First-principles data

compound	symmetry	case	theory	ΔE_ads of undissociated CO2 at the RPBE level [eV]
tetragonal Ga6Y	P4/nbm, #125	(201) facet	RPBE	-0.14
orthorhombic SnTi5	Cmmm, #65	(010) facet	RPBE	-2.86
orthorhombic AlGeLa2	Amm2, #38	(001) facet	RPBE	-1.77
tetragonal KPtSn3	I4mm, #107	(112) facet	RPBE	-0.13
hexagonal CrNb3S6	P6322, #182	(0001) facet	RPBE	-0.25
hexagonal CrNb4S8	P63/mmc, #194	(0001) facet	RPBE	-0.29
rhombohedral Nb6Ni7	R-3m, #166	(0001) facet	RPBE	-1.79
trigonal CoGa3Lu2	P-3m1, #164	(01-11) facet	RPBE	-1.64